Formula, Symmetry, Case, measured, Method, Remark, Result
Ga3Hf2Zn, No. 166, -, -, r2SCAN, -, "basal-plane ρe-ph at 300 K 19.05 μΩ·cm; ρc (phonon-limited, 300 K) 22.64 μΩ·cm; electron-phonon coupling constant λ 0.162; electronic mean free path at T = 300 K 11.07 nm"
Cu2HgTiS4, I-42m, -, -, r2SCAN, without LO-TO splitting, highest optical phonon frequency at Γ 408 1/cm
FeGa2Te4, No. 111, -, -, PBEsol+DMFT, not the ground state, largest lasting magnetic moment of any d shell in the paramagnetic regime 3.823 Bohr magnetons; maximum equal-time d-shell moment 3.864 Bohr magnetons
BaCaTe2, P4/mmm, -, -, PBEsol, -, E_f -1.65 eV per atom
ILiO3, No. 173, -, band gap = 4.37 eV (298 K), HISS, -, theoretical energy band gap 5.94 eV
AsBiCs2Sr2, No. 99, -, -, PBEsol, doubtful, average ε∞ 6.781; long-wavelength refractive index n∞ averaged over polarisation directions 2.604
B2FePt3, No. 42, -, -, HSE06, -, magnetic moment 0.59 μB/atom
La6OSTe4, No. 12, -, -, r2SCAN+rVV10, -, V/N 29.0 Å3/atom
CaCuAl, P4/nmm, -, -, PBEsol, -, ρλ perpendicular to the c-axis 8.705 10⁻¹⁶ Ω m²; ρλ figure of merit for c-axis transport 35.12 10⁻¹⁶ Ω m²; Hill-averaged Poisson ratio 0.253; vL (polycrystal) 5.076 km/s; polycrystalline transverse sound velocity 2.918 km/s; Debye temperature derived from elastic moduli 354.2 K
Fe3Ti2Y, No. 123, -, -, LDA, -, E_f -0.25 eV per atom
La2Au3Sb, Pmm2, -, -, r2SCAN, -, theoretical energy band gap 0.00 eV
N3TaV2, No. 155, -, -, HSE06, doubtful: it includes the strain energy of another functional's geometry, E_f -1.29 eV per atom
LiLu2O6Ta, No. 14, -, -, r2SCAN, -, theoretical energy band gap 4.70 eV
CaO2S2Sr3, No. 123, -, -, MACE-MPA-0 (machine-learned potential), -, Hill-averaged shear modulus GH 40.93 GPa; polycrystalline Young's modulus (Hill) 99.76 GPa; maximum phonon frequency at Γ (simulation cell) 304.3 1/cm; Hill-averaged Poisson ratio 0.219; vL (polycrystal) 5.533 km/s; polycrystalline transverse sound velocity 3.321 km/s
CuHf4Rh, No. 123, using the Hf4RhAu cell parameters, -, HSE06, -, theoretical energy band gap 0.00 eV
Al2GaIn3Sb6, No. 115, -, -, r2SCAN, -, theoretical energy band gap 0.58 eV
chalcopyrite AgAlSe2, No. 122, -, -, PET-MAD-S 1.6+D3(BJ) (machine-learned potential), -, E_f -0.72 eV per atom
Cd4Hg2S4TeSe, P1, -, -, HSE06, -, maximum phonon frequency at Γ (simulation cell) 281.1 1/cm; alloy formation enthalpy from the Cm parent compounds Cd2HgS2Te and Cd2HgS2Se 2.325 meV per atom
Cd2O4Si, No. 164, -, -, r2SCAN, -, theoretical energy band gap 1.89 eV
Pb2PtRhTi2, No. 187, -, -, PBEsol, -, frequency of the lowest Γ-point optical mode (negative values denote imaginary frequencies) 59.06 1/cm
BeMgN2Sr, No. 107, -, -, MACE-MPA-0 (machine-learned potential), -, E_f -0.68 eV per atom
AlInO6W, No. 163, (0001)-plane biaxial strain: +1%, -, r2SCAN, -, ε⊥ (normal to the (0001) plane) -0.966 %
MgPb2SSe2, No. 44, -, -, HISS, -, effective mass of electrons 0.23 mₑ
Hg3BeSe2Te2, R3m, -, -, PET-MAD-S 1.6 (machine-learned potential), -, elastic stiffness c11 46.60 GPa; elastic stiffness c12 46.83 GPa; elastic stiffness c13 33.60 GPa; elastic stiffness c33 93.66 GPa; elastic stiffness c44 14.46 GPa